Computed values

Hf2AgCu in P4mm
functional: PBEsol
volume: 17.6 Å³ per atom

cubic cadmium(II) telluride, +1.6% uniaxial strain along [110], other dimensions held
functional: r2SCAN
energy relative to the unstrained cell: 1.735 meV/atom
uniaxial stress, positive in tension: 0.977 GPa